{"compound": "FeCoIn", "space_group": "I4mm", "method": "r2SCAN meta-GGA", "density of states within about 0.2 eV of the Fermi level [states/eV per atom]": 0.594, "mean Fermi velocity [10⁵ m/s]": 4.421, "spin polarisation near the Fermi level [%]": -57.82, "shear modulus (Hill average) [GPa]": 58.41, "Young's modulus (Hill average) [GPa]": 151.6, "elastic constant C11 [GPa]": 177.8}
{"compound": "Pd6CuAu", "space_group": "P2/m", "method": "PBEsol+SOC", "density of states within about 0.2 eV of the Fermi level [states/eV per atom]": 1.487}